Computed values

Task: estimate the HSE06 with spin-orbit coupling result for Ba2RhIrN2 in P-3m1.
Answer: difference between the direct and fundamental band gaps (HSE06+SOC) 0.00 eV and decrease in the HSE06 bandgap on including SOC 0.13 eV

Task: estimate the HSE06 with spin-orbit coupling result for intermetallic Cs₂AgBi in No. 63.
Answer: difference between the direct and fundamental band gaps (HSE06+SOC) 0.23 eV and decrease in the HSE06 bandgap on including SOC 0.29 eV